Simulation summary

Within rev-vdW-DF2, Cl on N's site in free-standing monolayer h-BN (remark: depends on the cell's size; a lower bound, as the guest's own compounds aren't counted; not checked against measurements) is found to have a defect formation energy in the neutral charge state, B-rich limit, Cl2 gas as the Cl reservoir of 1.91 eV and a defect formation energy in the neutral charge state, N-rich limit, Cl2 gas as the Cl reservoir of 4.46 eV.